DFT results

Crystal & Symmetry & System & Functional & Result \\
\hline
trigonal Sb1 Te2 & P-3m1, #164 & - & PBEsol & lattice parameter a 4.338 angstrom; unit cell dimension c 5.646 angstrom \\
orthorhombic C4 Hf3 Zr1 & Cmmm, #65 & neutral Zr monovacancy (V_Zr), 32-atom cell, from the pure elements & PBEsol & defect formation enthalpy ΔHf 9.62 eV \\